Computed values

amorphous InGaZnO4 of low density (5.53 g/cm³), Ga atom (bonded to 5 O; 2.59 Å from the defect) at interstitial H (charge -1; as a hydroxyl; nearest metals Zn at 2.5 Å, Ga at 2.6 Å, In at 2.7 Å, Zn at 2.8 Å and Ga at 3.0 Å) by r2SCAN (remark: such values missed their lab check; a learned potential made the glass; the structure isn't a minimum in HSE06; metals trap two of the electrons, and in HSE06 such forms are almost never as stable as charge +1; includes a lasting rearrangement of the glass) -> NQCC C_Q for Ga-71 -18.5 MHz, quadrupolar asymmetry 0.24